Simulation summary

crystal	space group	system	theory	remark	electronic DOS in a window of about ±0.2 eV centered on the Fermi energy [states/eV per atom]
W3Mo2	C2/m	(001) surface, 5.0 Å film	rev-vdW-DF2	-	1.038
(001) C49-titanium disilicide surface	-	slab thickness = 7.1 Å	DFT-LDA	-	0.451
(11-20) hcp metallic silver surface	P63/mmc, #194	slab thickness = 4.4 Å	DFT (PBE)	doubtful	0.314
(001) HfZr2N3 surface	Immm, #71	slab thickness = 14.4 Å	DFT (PBE)	-	0.362